DFT results

Compound, Space group, System, Theory, Result
AlGaI₆Sn, R3, "ε_[11̄00] = +0.5%, uniaxial", rVV10, "energy relative to the unstrained cell 0.059 meV/atom; uniaxial stress, positive in tension 0.092 GPa"
AsGa₄PSb₂, Pmm2, "ε_[010] = +0.75%, uniaxial", LDA, "energy relative to the unstrained cell 0.365 meV/atom; uniaxial stress, positive in tension 0.721 GPa"
AlB₄N₅, R3m, "(0001) biaxial strain, ε = +1%", PBEsol, "energy relative to the unstrained cell 3.167 meV/atom; mean in-plane stress, positive in tension 7.776 GPa"
R-Nb₂O₅, -, "ε_[010] = -2%, uniaxial", TM, "energy relative to the unstrained cell 3.940 meV/atom; uniaxial stress, positive in tension -4.280 GPa"
MgNY₃, Pm3̄m, "(001) biaxial strain, ε = +3%", WC, "energy relative to the unstrained cell 16.74 meV/atom; mean in-plane stress, positive in tension 3.718 GPa"
MgSiTe₄Tl₂, I4̄2m, "+3% uniaxial deformation along [100], cell otherwise fixed", r2SCAN, "energy relative to the unstrained cell 2.881 meV/atom; uniaxial stress, positive in tension 0.905 GPa"
Ba₂BrH₃, P3̄m1, shear strain of +3% between the [112̄0] and [11̄00] directions, PET-MAD-S 1.6 (machine-learned potential), energy relative to the unstrained cell 1.400 meV/atom; shear stress 0.697 GPa
Ag₄CsKRb₂S₄, C2/m, "(100) biaxial strain, ε = +2%", r2SCAN, "energy relative to the unstrained cell 6.774 meV/atom; mean in-plane stress, positive in tension 1.911 GPa"
Al₄As₄InP, R3m, "ε_[0001] = -1.5%, uniaxial", PBEsol, "energy relative to the unstrained cell 1.994 meV/atom; uniaxial stress, positive in tension -1.820 GPa"
Mg3Zn2O5, C2/m, "+1.5% biaxial strain in the (010) plane, other dimensions held", PBEsol, "energy relative to the unstrained cell 5.268 meV/atom; mean in-plane stress, positive in tension 5.731 GPa"
9R-BaO₃Si, -, "+2.4% equibiaxial strain in (112̄0), other strain components zero", PET-OMat-S (machine-learned potential), "energy relative to the unstrained cell 13.77 meV/atom; mean in-plane stress, positive in tension 7.024 GPa"
D022 NbPd₃, I4/mmm, shear strain of +5.4% between the [110] and [001] directions, PET-MAD-S 1.6 (machine-learned potential), energy relative to the unstrained cell 14.30 meV/atom; shear stress 5.555 GPa
zincblende AsGa, -, shear strain of +6.75% between the [001] and [110] directions, optPBE-vdW, energy relative to the unstrained cell 16.62 meV/atom; shear stress 3.291 GPa
AuGaSe₂, P4₂/m, "(110) biaxial strain, ε = +1%", LDA, "energy relative to the unstrained cell 0.656 meV/atom; mean in-plane stress, positive in tension 0.460 GPa"
Cd₂MgS₃, P3̄m1, "(0001) biaxial strain, ε = +4.5%", LDA, "energy relative to the unstrained cell 31.27 meV/atom; mean in-plane stress, positive in tension 5.789 GPa"
zinc-blende SiGe, F-43m, +2.4% uniaxial strain along [001], PET-OMAD-S (machine-learned potential), "energy relative to the unstrained cell 3.528 meV/atom; uniaxial stress, positive in tension 2.255 GPa"